We ran LDA (VWN) on an isolated sheet of tantalum disulphide (TaS<sub>2</sub>) and found that its N(E) within ~0.2 eV of E<sub>F</sub> is 0.506 states/eV per atom.